DFT-PBE gives the (010) surface of AgCuO2 (space group C2/m) (5.7 Å film) a work function of 5.81 eV.

DFT-PBE gives the (111) surface of Au (space group Fm-3m) (14.2 Å film) a work function of 5.20 eV. In experiments on it, the work function is 5.3 eV (single crystal, (111) face).

DFT-PBE predicts that a (001) slab of B20 cobalt monosilicide (8.8 Å slab) has a work function of 4.50 eV. When CoSi (P213) is measured, the work function is 4.87 eV (polycrystal).

DFT-PBE gives a (110) slab of monoclinic Mo2Ta2HfC5 (space group C2/m) (11.9 Å slab) a work function of 4.02 eV.

DFT-PBEsol predicts that a (001) slab of β-manganese dioxide (7.1 Å slab) (remark: not the ground state) has a work function of 5.57 eV. When MnO2 (β, P42/mnm) is measured, the work function is 5.38 eV (pyrolytic, n-type, high vacuum after heat treatment).

DFT-PBEsol predicts that a (001) film of ZnPt (about 7 Å thick) has a work function of 4.98 eV.

DFT-r2SCAN predicts that a (100) slab of monoclinic ordered Ga0.5Al0.5 (space group C2/m) (18.9 Å slab) has a work function of 4.15 eV.

DFT-PBEsol gives the (110) surface of L10 FePd (space group P4/mmm) (5.7 Å film) a work function of 4.76 eV.

BLYP gives a (0001) slab of hexagonal SnCu3 (space group P63/mmc) (6.3 Å slab) (remark: doubtful: the k-mesh, or the interpolation on it, may be too coarse) a work function of 4.25 eV.

WC predicts that a (010) slab of monoclinic ordered Hf0.5Ti0.5Si (space group P21/m) (5.6 Å slab) has a work function of 3.81 eV.

DFT (LDA) gives the (100) surface of RhCuF8 (space group Imm2) (9.3 Å film) a work function of 8.93 eV.

optB88-vdW gives a (110) slab of tetragonal lanthanum dicarbide (11.0 Å slab) a work function of 2.42 eV.

DFT (LDA) predicts that the (110) surface of FeAl (space group Pm-3m) (10.2 Å film) has a work function of 4.80 eV.

DFT-PBE gives the (100) surface of HfSi4C5 (space group I-4) (3.5 Å film) a work function of 4.27 eV.

DFT-PBEsol predicts that the (100) surface of rutile VO2 (space group P42/mnm) (6.9 Å film) has a work function of 5.66 eV. In the lab, VO2 (P21/c) shows a work function of 4.81 eV.

PW91 predicts that the (110) surface of CoCuAs4 (space group P-1) (11.6 Å film) has a work function of 4.83 eV.

DFT-PBEsol gives a (110) slab of D03-ordered triiron aluminide (4.0 Å slab) a work function of 4.76 eV.

DFT-PBE predicts that a (100)-cut slab of indium bismuthide (InBi) (thickness of about 12 Å, with substitution of the outermost Bi by Sb) has a work function of 4.18 eV.

PBE+D3(BJ) predicts that a freestanding sheet of alpha-silver difluoride (space group Pbca) (2 layers thick) has a work function of 6.85 eV.

DFT-PBE predicts that a (110) slab of half-Heusler PtMgSb (9.0 Å slab) has a work function of 4.31 eV.

DFT-PBE predicts that a (110) slab of B2 ZnTi (space group Pm-3m) (6.6 Å slab) has a work function of 4.35 eV.

DFT-PBE predicts that the (11-20) surface of δ′-NbN (space group P63/mmc) (7.4 Å film) has a work function of 3.61 eV. Experiment gives NbN (phase not stated) a work function of 3.92 eV.

DFT-PBEsol gives a (110) slab of fluorite-type titanium dihydride (10.8 Å slab) a work function of 3.25 eV.

DFT (LDA) predicts that a (100) slab of orthorhombic NiTiGeSi (space group Pmn21) (7.6 Å slab) has a work function of 4.53 eV.